{"formula": "solid Si6Cl12 (SMILES Cl[Si]1(Cl)[Si](Cl)(Cl)[Si](Cl)(Cl)[Si](Cl)(Cl)[Si](Cl)(Cl)[Si]1(Cl)Cl)", "case": "C2/c molecular crystal with 2 formula units in the primitive unit cell", "xc": "rev-vdW-DF2", "mean Si–Cl bond distance [angstrom]": 2.061, "mean Si-Si bond length [Å]": 2.363, "shortest Cl···Cl contact between neighboring molecules [angstrom]": 3.47, "minimum intermolecular Cl–Si distance [angstrom]": 4.32}
{"formula": "solid CCl3F3Si (SMILES FC(F)(F)[Si](Cl)(Cl)Cl)", "case": "molecular crystal, space group C2/m, 2 formula units per primitive cell", "xc": "rev-vdW-DF2", "mean Si–Cl bond distance [angstrom]": 2.027, "mean Si–C bond distance [angstrom]": 1.935, "minimum intermolecular Cl–F distance [angstrom]": 3.25, "shortest F···F contact between neighboring molecules [angstrom]": 3.01, "shortest Cl···Cl contact between neighboring molecules [angstrom]": 3.76}